TaNb2CN2 in Immm; PET-OMat-S (machine-learned potential); B$_{0}$ 277 GPa
InGaAl2Se2S4 in Pm; PET-OMat-S (machine-learned potential); B$_{0}$ 25 GPa